First-principles data

* La2Ag2Zn15 (R-3m): r2SCAN real part of the dielectric function at 633 nm -7.9, imaginary part of the relative permittivity at 633 nm 26
* ScTaFe4 (F-43m): r2SCAN unscreened Drude plasma energy 3.84 eV, first (lowest) plasmon energy 9.52 eV, −Re(ε)/Im(ε) at a wavelength of 633 nm 0.03, solar energy absorption of an opaque layer 41 %, luminous transmittance T_lum for a 10 nm thin film 16 %, average interband ε₂ between 800 and 2500 nm 34
* NaCuIrBr6 (P-31c): r²SCAN+rVV10 m(Cu) 0.43 Bohr magnetons, m(Ir) 0.13 Bohr magnetons, m(Br) 0.05 Bohr magnetons
* RuRhPt2 (R3m): r2SCAN calculated E_gap with SO coupling 0.00 eV
* Ca3CuGa3Sn2 (P-62m), 119Sn Mössbauer spectrum: r2SCAN chemical isomer shift of tin relative to SnO2 or CaSnO3 2.05 mm/s, quadrupole splitting ΔEQ of Sn 2.15 mm/s, electric field gradient Vzz at Sn -25.9 ×10²¹ V/m², Sn quadrupolar asymmetry parameter ηQ 0.00
* RhPt4In (C2/m): r2SCAN average Bader volume of Rh 14.4 Å^3, average Bader volume of Pt 16.7 Å^3, average Bader volume of In 12.7 Å^3
* Rb4Ce3VS8 (R-3m): r²SCAN+rVV10 m(Ce) 0.76 Bohr magnetons, m(V) 2.44 Bohr magnetons
* Ba2CrTaS6 (R-3m): HSE06 calculated electronic band gap 1.35 eV
* Ti5Nb3 (Pmm2): r2SCAN rigidity modulus 31.4 GPa, Young's modulus (Y) 86.7 GPa, ν 0.38, ρ 6.08 g/cc, B 121 GPa, universal elastic anisotropy index 0.30
* InSbS4 (P2/m): r²SCAN+rVV10 single-crystal elastic constant C11 125 GPa, single-crystal elastic constant C12 35.1 GPa, single-crystal elastic constant C13 11.0 GPa, single-crystal elastic constant C22 128 GPa, single-crystal elastic constant C23 12.0 GPa, single-crystal elastic constant C33 28.2 GPa
* moschelite (HgI) (I4/mmm): r²SCAN+rVV10 electric field gradient Vzz at I 44.3 ×10²¹ V/m², I quadrupolar asymmetry parameter ηQ 0.00, magnitude of the I quadrupole coupling constant 736 MHz, highest nuclear quadrupole resonance frequency of iodine 221 MHz
* C10H6Br2Cl4CuN2 (C2/c): r²SCAN+rVV10 H 1s electron count per atom (filled states) 0.7, VBM-referenced center of mass of the occupied H 1s partial DOS -6.21 eV, Br 4p electron count per atom (filled states) 5.0, VBM-referenced center of mass of the occupied Br 4p partial DOS -2.34 eV, Cl 3p electron count per atom (filled states) 5.3, VBM-referenced center of mass of the occupied Cl 3p partial DOS -2.22 eV
* Tb(SeO3)Cl (Pnma): HSE06 (remark: 4f levels left out) calculated direct gap Eg^dir 6.12 eV
* Ag4AuZn5 (P4/mmm): r2SCAN electronic DOS at the Fermi energy 0.22 per eV per atom
* Sc4InAlN2 (P-6m2): r2SCAN N_3d(EF) of Sc in states/(eV·Sc atom) 0.81, N_5s(EF) of In in states/(eV·In atom) 0.046, N_5p(EF) of In in states/(eV·In atom) 0.26, N_3p(EF) of Al in states/(eV·Al atom) 0.32, N_2p(EF) of N in states/(eV·N atom) 0.026
* Y4AgTeSe2 (P2/m): r²SCAN+rVV10 unscreened Drude plasma energy 3.05 eV, smallest principal Drude plasma energy ħω_p 2.66 eV, first (lowest) plasmon energy 15.08 eV, −Re(ε)/Im(ε) at a wavelength of 633 nm 0.18, solar energy absorption of an opaque layer 50 %, luminous transmittance T_lum for a 10 nm thin film 47 %